Computed values

InGaZnO₄ (amorphous, quench rate = 270 K/ps), In atom (bonded to 5 O; 3.42 Å from the defect) at interstitial H (charge -1; as a hydroxyl; nearest metals Ga at 2.2 Å, In at 2.6 Å, In at 2.6 Å, Zn at 2.9 Å and In at 3.4 Å); r2SCAN meta-GGA (remark: such values missed their lab check, which had only other elements; a learned potential made the glass; it may ionize in a larger cell; metals trap two of the electrons, and in HSE06 such forms are almost never as stable as charge +1); ¹¹⁵In NMR quadrupolar coupling parameter C_Q: 171 MHz; quadrupolar asymmetry parameter η_Q: 0.89